r2SCAN meta-GGA run on Hf₉N₁₂Na₂ (#12) finished: volumetric mass density = 10.10 g/cm³, signed distance to the hull of all other phases (positive above) = 61 meV atom⁻¹, cohesive energy Ec = 6.80 eV/atom, electronic density of states at the Fermi level N(EF) = 0.16 per eV per atom